Simulation summary

We ran RPBE on rescaled rev-vdW-DF2 geometries on a layer of atomic F on the Si-terminated IrSi(011) surface (axes b < a < c, 10.2 F atoms/nm²) (remark: the same calculation in rev-vdW-DF2 missed its lab check on pure metals; metastable, as a structure with another adatom moved lies lower) and found that its mean adsorption energy per F atom (F taken from gaseous HF minus ½ H2, negative if exothermic) is -0.67 eV.